We ran r²SCAN-L on the point defect Hf_{W} in WCrCo2 in P4/mmm, No. 123 (1 in every 8 substituted) and found that its DOS near EF (about ±0.4 eV) is 0.964 states/eV per atom.
When the point defect Zr_{V} (12-fold site) in V5Se4 in I4/m, No. 87 (1 in every 15 substituted) is calculated with r²SCAN-L, the DOS near EF (about ±0.4 eV) is 0.712 states/eV per atom.